Calculations on KTlBa2Br6 in R3 with PET-OMAD-S (machine-learned potential) yield a Voigt–Reuss–Hill shear modulus of 3.26 GPa, an E_VRH of 9.11 GPa, an elastic stiffness constant C11 of 23.97 GPa, an elastic stiffness constant C12 of 17.27 GPa, an elastic stiffness constant C13 of 12.82 GPa and an elastic stiffness constant C33 of 12.88 GPa. Calculations on Al3 B2 N4 P1 in I-4m2 with PET-OMAD-S (machine-learned potential) yield a Voigt–Reuss–Hill shear modulus of 129.4 GPa, an E_VRH of 319.1 GPa, an elastic stiffness constant C11 of 397.0 GPa, an elastic stiffness constant C12 of 37.60 GPa, an elastic stiffness constant C13 of 144.2 GPa and an elastic stiffness constant C33 of 349.9 GPa. Calculations on W2Ru5Co in Amm2 with MACE-MPA-0 (machine-learned potential) yield a Voigt–Reuss–Hill shear modulus of 151.7 GPa, an E_VRH of 396.9 GPa, a VRH Poisson's ratio of 0.308, a longitudinal sound velocity v_l (polycrystalline) of 6.294 km/s, a S-wave velocity of the polycrystalline material of 3.315 km/s and a Debye temperature derived from elastic moduli of 457.7 K. With MACE-MPA-0 (machine-learned potential), we obtain for Al1 Bi1 Ga2 N4 in Ama2 a Voigt–Reuss–Hill shear modulus of 49.15 GPa, an E_VRH of 132.5 GPa, a highest Γ-point phonon frequency of the simulation cell of 580.5 cm-1, an energy per atom referenced to the I-4 atomic arrangement of 3.072 meV atom⁻¹, a VRH Poisson's ratio of 0.348 and a longitudinal sound velocity v_l (polycrystalline) of 5.604 km/s. Calculations on ordered W0.5Mo0.5Pt in Cmmm with SevenNet-l3i5 (machine-learned potential) yield a Voigt–Reuss–Hill shear modulus of 91.69 GPa, an E_VRH of 248.5 GPa, a VRH Poisson's ratio of 0.355, a longitudinal sound velocity v_l (polycrystalline) of 4.769 km/s, a S-wave velocity of the polycrystalline material of 2.260 km/s and a Debye temperature derived from elastic moduli of 303.7 K. With SevenNet-0 (machine-learned potential), we obtain for Cu3 Fe6 Ni2 Pd1 in P4/mmm a Voigt–Reuss–Hill shear modulus of 56.59 GPa, an E_VRH of 153.9 GPa, an elastic stiffness constant C11 of 344.3 GPa, an elastic stiffness constant C12 of 76.15 GPa, an elastic stiffness constant C13 of 134.8 GPa and an elastic stiffness constant C33 of 266.1 GPa. Calculations on Al4GaAs5 in I-4 with PET-OMat-S (machine-learned potential) yield a Voigt–Reuss–Hill shear modulus of 39.85 GPa, an E_VRH of 99.30 GPa, a VRH Poisson's ratio of 0.246, an estimated Vickers hardness (empirical correlation) of 6.017 GPa, a longitudinal sound velocity v_l (polycrystalline) of 5.518 km/s and a S-wave velocity of the polycrystalline material of 3.202 km/s. With hybrid DFT (HSE06), we obtain for Nb7 Ti1 in I4/mmm (remark: doubtful: the k-mesh, or the interpolation on it, may be too coarse) a Voigt–Reuss–Hill shear modulus of 24.78 GPa, an E_VRH of 70.92 GPa, an elastic stiffness constant C11 of 206.6 GPa, an elastic stiffness constant C12 of 168.9 GPa and an elastic stiffness constant C44 of 12.01 GPa. Calculations on Ge1 Li1 Nb1 Ru1 in F-43m with PET-OMat-S+D3(BJ) (machine-learned potential) yield a Voigt–Reuss–Hill shear modulus of 89.22 GPa, an E_VRH of 229.7 GPa, an elastic stiffness constant C11 of 253.7 GPa, an elastic stiffness constant C12 of 143.1 GPa, an elastic stiffness constant C44 of 123.0 GPa and a VRH Poisson's ratio of 0.287. Calculations on Mg1 Ni2 Ru6 Sc3 in R3m with PET-OMat-S (machine-learned potential) yield a Voigt–Reuss–Hill shear modulus of 50.95 GPa, an E_VRH of 139.0 GPa, an elastic stiffness constant C11 of 251.6 GPa, an elastic stiffness constant C12 of 181.9 GPa, an elastic stiffness constant C13 of 105.7 GPa and an elastic stiffness constant C33 of 256.3 GPa. Calculations on Ni4 Pd1 Pt3 in P4mm with PET-OMat-S (machine-learned potential) yield a Voigt–Reuss–Hill shear modulus of 78.55 GPa, an E_VRH of 209.0 GPa, an elastic stiffness constant C11 of 328.1 GPa, an elastic stiffness constant C12 of 138.3 GPa, an elastic stiffness constant C13 of 171.3 GPa and an elastic stiffness constant C33 of 239.6 GPa. With PET-OMat-S (machine-learned potential), we obtain for CrFe2AuN in P4/mmm a Voigt–Reuss–Hill shear modulus of 72.31 GPa, an E_VRH of 165.6 GPa, an elastic stiffness constant C11 of 174.9 GPa, an elastic stiffness constant C12 of 15.38 GPa, an elastic stiffness constant C13 of 28.30 GPa and an elastic stiffness constant C33 of 211.1 GPa. Calculations on Ba1 S4 Sn3 in Cmmm with AM05 yield a Voigt–Reuss–Hill shear modulus of 26.95 GPa, an E_VRH of 69.24 GPa, a VRH Poisson's ratio of 0.285, a longitudinal sound velocity v_l (polycrystalline) of 4.291 km/s, a S-wave velocity of the polycrystalline material of 2.354 km/s and a Debye temperature derived from elastic moduli of 261.9 K. Calculations on Al6 Co1 Ir1 Ni4 in I4mm with PET-OMat-S (machine-learned potential) yield a Voigt–Reuss–Hill shear modulus of 66.34 GPa, an E_VRH of 175.9 GPa, an elastic stiffness constant C11 of 291.0 GPa, an elastic stiffness constant C12 of 59.21 GPa, an elastic stiffness constant C13 of 152.7 GPa and an elastic stiffness constant C33 of 207.2 GPa. With hybrid DFT (HSE06), we obtain for Ag2 Mg1 Ti4 Zn1 in R-3m (remark: doubtful) a Voigt–Reuss–Hill shear modulus of 35.32 GPa, an E_VRH of 94.34 GPa, an elastic stiffness constant C11 of 183.0 GPa, an elastic stiffness constant C12 of 72.59 GPa, an elastic stiffness constant C13 of 36.78 GPa and an elastic stiffness constant C33 of 203.4 GPa. Calculations on Ge1 Hf1 O8 Si2 in Pm with MACE-MPA-0 (machine-learned potential) yield a Voigt–Reuss–Hill shear modulus of 146.6 GPa, an E_VRH of 365.1 GPa, a VRH Poisson's ratio of 0.245, a longitudinal sound velocity v_l (polycrystalline) of 8.280 km/s, a S-wave velocity of the polycrystalline material of 4.811 km/s and a Debye temperature derived from elastic moduli of 750.1 K. With MACE-MPA-0 (machine-learned potential), we obtain for B4 Cr1 W3 in Imm2 a Voigt–Reuss–Hill shear modulus of 201.6 GPa, an E_VRH of 505.1 GPa, a VRH Poisson's ratio of 0.253, a longitudinal sound velocity v_l (polycrystalline) of 6.725 km/s, a S-wave velocity of the polycrystalline material of 3.868 km/s and a Debye temperature derived from elastic moduli of 594.3 K. Calculations on Cl1 Sb1 Te1 in P3m1 with rev-vdW-DF2 yield a Voigt–Reuss–Hill shear modulus of 14.53 GPa, an E_VRH of 36.58 GPa, an elastic stiffness constant C11 of 59.83 GPa, an elastic stiffness constant C12 of 16.25 GPa and an elastic stiffness constant C13 of 15.08 GPa. With SevenNet-0 (machine-learned potential), we obtain for F3 Ga1 V1 in Pm-3m (remark: doubtful: the cell is unstable against strain in DFT) a Voigt–Reuss–Hill shear modulus of 13.28 GPa, an E_VRH of 37.63 GPa, a VRH Poisson's ratio of 0.416, a longitudinal sound velocity v_l (polycrystalline) of 4.838 km/s, a S-wave velocity of the polycrystalline material of 1.833 km/s and a Debye temperature derived from elastic moduli of 251.5 K. With DFT (PBEsol), we obtain for Cr2 Mn1 V5 in I4/mmm (on the lattice of TiV5Cr2) (remark: doubtful) a Voigt–Reuss–Hill shear modulus of 42.01 GPa and a VRH Poisson's ratio of 0.392. With PET-OMat-S (machine-learned potential), we obtain for Bi1 La3 Sb3 Sc1 in Amm2 a Voigt–Reuss–Hill shear modulus of 24.60 GPa, an E_VRH of 63.68 GPa, a VRH Poisson's ratio of 0.294, a longitudinal sound velocity v_l (polycrystalline) of 3.608 km/s, a S-wave velocity of the polycrystalline material of 1.948 km/s and a Debye temperature derived from elastic moduli of 201.5 K. With PET-OMat-S (machine-learned potential), we obtain for CaAuGa3 in I4mm a Voigt–Reuss–Hill shear modulus of 16.70 GPa, an E_VRH of 45.63 GPa, an elastic stiffness constant C11 of 64.74 GPa, an elastic stiffness constant C12 of 41.70 GPa, an elastic stiffness constant C13 of 61.33 GPa and an elastic stiffness constant C33 of 100.8 GPa. Calculations on Hf2 Ta1 W6 in C2/m with PET-OMat-S (machine-learned potential) yield a Voigt–Reuss–Hill shear modulus of 72.67 GPa, an E_VRH of 196.2 GPa, a VRH Poisson's ratio of 0.350, a longitudinal sound velocity v_l (polycrystalline) of 4.245 km/s, a S-wave velocity of the polycrystalline material of 2.038 km/s and a Debye temperature derived from elastic moduli of 263.7 K. With DFT (PBEsol), we obtain for Bi2 K1 Pb2 Rb1 in P3m1 a Voigt–Reuss–Hill shear modulus of 9.84 GPa, an E_VRH of 25.12 GPa, an elastic stiffness constant C11 of 34.21 GPa, an elastic stiffness constant C12 of 14.96 GPa, an elastic stiffness constant C13 of 12.52 GPa and an elastic stiffness constant C33 of 23.76 GPa. Calculations on Al1 Nb2 Rh2 Sb1 in I-42d (on the lattice of Nb2Rh2InSb) with DFT (PBEsol) yield a Voigt–Reuss–Hill shear modulus of 66.23 GPa, an E_VRH of 172.1 GPa, an elastic stiffness constant C11 of 222.4 GPa, an elastic stiffness constant C12 of 105.5 GPa and an elastic stiffness constant C13 of 103.8 GPa. With MACE-MPA-0 (machine-learned potential), we obtain for Bi1 I1 Sr2 in R-3m a Voigt–Reuss–Hill shear modulus of 12.51 GPa, an E_VRH of 30.46 GPa, an elastic stiffness constant C11 of 39.56 GPa, an elastic stiffness constant C12 of 13.41 GPa, an elastic stiffness constant C13 of 8.32 GPa and an elastic stiffness constant C33 of 26.99 GPa. With DFT (r2SCAN), we obtain for As1 Br2 Cl1 Pb3 in P4/mmm (remark: doubtful: differences from other cells or methods may come from unequal k-meshes, smearings or other settings) a Voigt–Reuss–Hill shear modulus of 17.55 GPa, an E_VRH of 45.56 GPa, an elastic stiffness constant C11 of 88.64 GPa, an elastic stiffness constant C12 of 14.57 GPa, an elastic stiffness constant C13 of 10.32 GPa and an elastic stiffness constant C33 of 90.64 GPa. With SevenNet-l3i5 (machine-learned potential), we obtain for Y6O3N2 in C2/m a Voigt–Reuss–Hill shear modulus of 60.45 GPa, an E_VRH of 157.5 GPa, a VRH Poisson's ratio of 0.303, a longitudinal sound velocity v_l (polycrystalline) of 6.096 km/s, a S-wave velocity of the polycrystalline material of 3.242 km/s and a Debye temperature derived from elastic moduli of 428.0 K. With PET-OMAD-S (machine-learned potential), we obtain for Ba2 Hg1 P2 in Cmc21 a Voigt–Reuss–Hill shear modulus of 20.36 GPa, an E_VRH of 51.68 GPa, a VRH Poisson's ratio of 0.269, a longitudinal sound velocity v_l (polycrystalline) of 3.272 km/s, a S-wave velocity of the polycrystalline material of 1.839 km/s and a Debye temperature derived from elastic moduli of 196.9 K. With MACE-MPA-0 (machine-learned potential), we obtain for PuSb (plutonium monoantimonide) in P63/mmc a Voigt–Reuss–Hill shear modulus of 21.19 GPa, an E_VRH of 55.58 GPa, an energy relative to the Pm-3m phase of 70.59 meV atom⁻¹, a VRH Poisson's ratio of 0.312, a longitudinal sound velocity v_l (polycrystalline) of 2.843 km/s and a S-wave velocity of the polycrystalline material of 1.487 km/s. Calculations on Ag1 In3 P2 Te2 in P-4m2 with N12 yield a Voigt–Reuss–Hill shear modulus of 21.44 GPa, an E_VRH of 56.69 GPa, an elastic stiffness constant C11 of 87.47 GPa, an elastic stiffness constant C12 of 28.66 GPa, an elastic stiffness constant C13 of 43.03 GPa and an elastic stiffness constant C33 of 73.19 GPa. Calculations on Co5 Ta2 W1 in Pmmm with SevenNet-0 (machine-learned potential) yield a Voigt–Reuss–Hill shear modulus of 50.43 GPa, an E_VRH of 140.6 GPa, a VRH Poisson's ratio of 0.394, a longitudinal sound velocity v_l (polycrystalline) of 4.607 km/s, a S-wave velocity of the polycrystalline material of 1.926 km/s and a Debye temperature derived from elastic moduli of 277.1 K.